- Si0.5Ge0.5(100)-(2×1), with one H on each dimer atom, then modified (added HCl: 1.6 per nm²), recoil ejection of GeH2 from the surface, kick along the outward normal to the group GeH2 as a whole, which has 1 Ge-Ge and 1 Ge-Si bonds to the surface and whose Ge lies 1.82 Å below the highest atom, 1.22 nm² cell at 0 K: r²SCAN molecular dynamics (remark: not checked against measurements) outward E$_{kin}$ of GeH$_{2}$ after escape (estimate for 5.786 eV recoil) 0.25 eV, outward E$_{kin}$ of GeH$_{2}$ after escape (estimate for 6.419 eV recoil) 1.02 eV
- clean (110) facet of W, tetrakis(tert-butoxo)hafnium adsorbed on a full inhibitor layer of butanal (bound by butanal → C4H7O* + ½ H2; 4.0 per nm²), 1.48 nm² periodic slab model: rev-vdW-DF2//r²SCAN+rVV10 (remark: not checked against measurements) adsorption energy for molecular (undissociated) adsorption, negative if favourable -0.60 eV
- amorphous indium gallium zinc oxide with an atomic ratio of In:Ga:Zn = 10:1:1, O atom (neighbours Ga at 1.88 Å (which has 4 O), In at 2.05 Å (5 O), Zn at 2.18 Å (5 O), In at 2.22 Å (6 O)), quenched structure 4, no defects, broadening of 1 eV, energy axis shifted so the ZnO peak matches experiment: r²SCAN with half a core hole (remark: not checked against measurements; a learned potential made the glass) O K-edge XANES peak height (absolute cross section, peak 1 of 2) 0.96 Mb, O K-edge absorption cross section at the 2nd of 2 peaks 1.12 Mb
- N on O's site in amorphous InGaZnO4 of low density (5.24 g/cm³), at an O site originally bonded to Ga at 1.81 Å, Ga at 1.85 Å, Zn at 2.01 Å: DD-PBE0 (remark: a learned potential made the glass; not checked against measurements, and a related check on crystals missed; a single hole may be bound too weakly; one site in one model; may include the glass's own relaxation; includes a lasting rearrangement of the glass) defect correlation energy U_eff 0.77 eV
- mono-H-terminated Si(100)-(2×1) (one H bonded to each dimer atom), etch step (*Ge)2(*GeH)SiH + H(g) → (*Ge)(*GeH)SiH2 + *Ge• (H• breaking the Si-Ge back bond, from the Si side; Ge in place of three of the site's Si neighbours), in-plane supercell area: 1.18 nm2: HSE06-D3(BJ)//r²SCAN+rVV10 with a ωB97M-V cluster correction (remark: not checked against measurements) energy of reaction, separated reactants to product -1.17 eV
- Al(CH$_{3}$)$_{2}$ClI(ads) → Al(CH$_{3}$)$_{2}$Cl(ads) + I(ads) on Al-terminated γ-TiAl(110): RPBE//rev-vdW-DF2 (remark: this method puts whole depositions too far uphill) reaction energy with each species adsorbed separately 0.02 eV
- complexation equilibrium [Co(H$_{2}$O)$_{6}$]²⁺ + C$_{2}$H$_{3}$O$_{3}$⁻ ⇌ [Co(C$_{2}$H$_{3}$O$_{3}$)(H$_{2}$O)$_{4}$]⁺ + 2 H$_{2}$O in water, ligand, in any protonation state: glycolate: LC-ωPBE-D3(BJ)/SMD//B3LYP-D4 with no outer waters (remark: the same calculation in ωB97M-V/SMD missed its lab check; the method's mean absolute error on like measurements is 8.8 log units) binding constant expressed as log10 K at 25 °C 6.6
- the gas-phase reaction BiH2Et → BiH + C2H6: CCSD(T)//PBE0-D3(BJ) (remark: not checked against measurements; spin-orbit coupling is treated only roughly) reaction enthalpy at 298 K -23.9 kJ/mol
- In(acac)3 adsorbed on fluorinated bixbyite In2O3(111), with 10.1 F per nm², 0.56 intact molecules per nm²: r²SCAN+rVV10 (remark: partly dissociated, with a bond stretched by over 18%; one of several forms of this termination) closest bonding distance of adsorbate In to surface O 2.37 angstrom, closest bonding distance of adsorbate O to surface In 2.14 angstrom, closest bonding distance of adsorbate In to surface F 2.18 angstrom, largest change in In–O bond distance upon adsorption 1.827 angstrom, largest change in C–O bond distance upon adsorption 0.033 angstrom, maximum change in C–C bond length upon adsorption -0.015 angstrom
- wurtzite Al$_{0.67}$Sc$_{0.33}$N co-doped with Ca on 8.33% of cation sites and O on 8.33% of anion sites, zero external stress, single Al$_{28}$Sc$_{16}$Ca$_{4}$N$_{44}$O$_{4}$ SQS cell, concerted ferroelectric switching via layered hexagonal geometry: r²SCAN+rVV10 (remark: not checked against measurements) switching barrier E$_{b}$ 97.9 meV per formula unit, E$_{reversed}$ − E$_{initial}$ (dopants fixed in place) 14.4 meV per formula unit, P$_{sp}$ (half the switching charge along c) 99.0 μC/cm²
- rutile TiO2 with 1 Mg for Ti and 1 O vacancy in 8 formula units, lowest arrangement found, (001) film at 0% biaxial strain, space group Cm: r²SCAN+rVV10 (remark: not checked against measurements) fractional contribution of oxygen to the valence band edge 0.97, Ti contribution to the conduction band minimum 0.94, O contribution to the conduction band minimum 0.06
- freestanding (001)-oriented HfO$_{2}$ thin film 4 cation layers thick, cut from the ferroelectric orthorhombic Pca2_1 phase, polar axis ∥ c, H$_{2}$O adsorbed on both sides (2 per side per 26 Å² cell), the positive side losing 1 H⁺ per cell to the negative side: r²SCAN+rVV10 (remark: not checked against measurements) surface stress along the 5.01 Å cell edge (tensile positive) -0.06 N/m, τ$_{⊥}$ (surface stress normal to the 5.01 Å cell edge, tension positive) -1.46 N/m, abs. shear surface stress (along the 5.01 Å cell axis) 0.43 N/m
- R3m phase of InGaZnO$_{4}$ with fluorine impurities occupying 1.56% of the oxygen lattice sites (7.7×10²⁰ per cm³), crystal with Ga and Zn in separate layers, periodic array of neutral dopants, site beside 1 Ga and 3 Zn, at the undoped r2SCAN lattice, site symmetry 3m, no spin-orbit coupling: r2SCAN (remark: not checked against measurements; another form is close in energy, and other methods may prefer it) cell volume times rms matrix element of the dopant potential between conduction states separated by 0.60 Å⁻¹ and lying 1.09 eV from the band edge 14 eV Å³
- bcc W(110) / 4 atomic planes of Mo2N (fcc metal with ordered N in half of its octahedral holes)(001) / bcc W(110) junction, layers given from bottom to top, coincidence supercell of 8:3:8 surface cells, strain ≤ 2.7%, close-packed directions rotated by 8° then 8° from one crystal to the next: PBEsol (remark: the same calculation in r2SCAN missed its lab check; an idealized interface; a layer is distorted or partly rebuilt) interface work of adhesion, Mo$_{2}$N/top W 4.73 J/m^2
- 3C-SiC crystal (F-43m) with 1.5×10²¹ indium atoms per cubic centimeter incorporated on 3.12% of its silicon sites, neutral dopants on a regular lattice, r2SCAN cell of the dopant-free crystal, SOC off: HSE06 on r²SCAN geometries (remark: not checked against measurements; its carriers are neither clearly free nor bound) change in CBM energy due to doping, with the host atom cores as reference 0.105 eV, band-unfolding weight of the CBM state 96 %, In character at the bottom of the conduction band 3.2 %, conduction band edge spin splitting (minority minus majority) 0.005 eV
- the reaction IrO(EtCp)* → Ir(EtCp)* + O* on Ir(111): RPBE//rev-vdW-DF2 activation energy (E$_{a}$) relative to the adsorbed reactant state 0.06 eV
- pristine TiN(100), butanethiol adsorbed, 1.16 nm² periodic slab model: optB88-vdW//r²SCAN+rVV10 (remark: not checked against measurements) adsorption energy for molecular (undissociated) adsorption, negative if favourable -1.07 eV
- a-SiN:H ([H] = 20 at.%, cell composition Si$_{44}$N$_{62}$H$_{26}$), one H2 molecule, most stable site in a single supercell, center 2.17 Å from the nearest unperturbed host atom, shortest guest–host distance d(H–H) = 2.12 Å: rev-vdW-DF2 on r²SCAN+rVV10 geometries (remark: not checked against measurements; the glass is a bond-switching model) binding energy of the dissolved species in the host (free gas as zero, negative if bound) -0.06 eV
- polar orthorhombic (Pca21) ZrO$_{2}$ with Lu on 6.25% of the cation sites and compensating vacancies on 1.56% of the O sites, zero stress, one Zr$_{30}$Lu$_{2}$O$_{63}$ SQS supercell, coherent switching path through the t-phase: PBEsol (remark: not checked against measurements) switching barrier E$_{b}$ 29.9 meV per formula unit, E$_{reversed}$ − E$_{initial}$ (dopants fixed in place) 8.2 meV per formula unit, P$_{sp}$ (half the switching charge along c) 49.6 μC/cm²
- gas-phase ligand exchange via proton transfer WCl$_{6}$ + CH$_{3}$CH(CH$_{3}$)OH → W(CH$_{3}$CH(CH$_{3}$)O)Cl$_{5}$ + HCl: ωB97X-D3(BJ) length of the newly formed W–O bond in the first product 1.79 angstrom, Mayer bond order of the first product's new tungsten–oxygen bond 1.36, Hirshfeld charge q(W) in the first product 0.62 e, r_H–Cl (new bond in product 2) 1.28 angstrom, Mayer bond index for the H-Cl bond formed in the second product 0.99
- freestanding (011)-oriented Hf$_{0.5}$Zr$_{0.5}$O$_{2}$ thin film 8 cation layers thick, cut from the ferroelectric orthorhombic Pca2_1 phase, c-axis polarization, alternating hafnium and zirconium planes, HCl uptake of 3 per 37 Å² per side: r²SCAN+rVV10 (remark: not checked against measurements; it may have no barrier to the lower form; some molecules are loosely bound and turn easily; sensitive to the arrangement of H; only metastable; the k-mesh can miss a band edge) IE (positive polar face) 5.43 eV, ionisation energy I of the surface with negative bound charge 7.62 eV, E$_{ea}$ (positively polarised face) 3.89 eV, P− surface electron affinity 6.09 eV, calculated energy gap (counting any surface states) 1.54 eV
- aqueous-phase scission of the germanium–silicon bond in Ge(SiH$_{3}$)$_{2}$F-SiH$_{3}$ (a molecular model for SiGe) by HF, 1 M etchant, 3 more waters treated explicitly, associative channel: LC-ωPBE-D3(BJ)/SMD//B3LYP-D4 (remark: this method missed its lab check; ωB97M-V's barriers for Ge and SiGe are far above those from measured etch rates) free energy of activation ΔG$_{act}$ (25 °C, max. rise from reactants or any prior minimum) 167.8 kJ/mol, lg(k/s⁻¹) per bond from Eyring theory at 25 °C and c(etchant) = 1 mol/L -16.6
- the gas-phase dissociative ionization e⁻ + Li(OAc) → Li + OAc⁺ (rearranged) + 2 e⁻: CCSD(T)//ωB97X-D3(BJ) (remark: not checked against measurements) thermochemical reaction threshold ΔE(0 K) 12.92 eV
- bare Ru(0001) vs. a-SiO$_{2}$ (4.1 OH/nm²), initial uptake of (1-ethyl-1,4-cyclohexadiene)(ethylbenzene)ruthenium after the inhibitor acetylacetone (enol) (100 Pa; a full layer wherever it stays), at 10 Pa precursor: transition-state theory on optB88-vdW//r²SCAN+rVV10 (no better than guessing on published processes) (remark: r2SCAN+rVV10 missed its lab check on sticking probabilities; first steps on ideal surfaces, not a film's selectivity; one patch of a glass that a learned potential made; the limits are for a further step that takes 1 s or no time; the reference surface relaxed to a lower form; the slab has a lower form; this approach missed its lab check on selectivity; uptake on Ru(0001) is rough; uptake on SiO2 is rough) lower limit of log10 r$_{uptake}$(Ru(0001)) − log10 r$_{uptake}$(SiO$_{2}$) at 250 °C -17.5, lower limit of log10 r$_{uptake}$(Ru(0001)) − log10 r$_{uptake}$(SiO$_{2}$) at 350 °C -15.3, upper estimate of log10 of the uptake rate on Ru(0001) relative to SiO$_{2}$ at 250 °C -12.9, upper estimate of log10 of the uptake rate on Ru(0001) relative to SiO$_{2}$ at 350 °C -9.4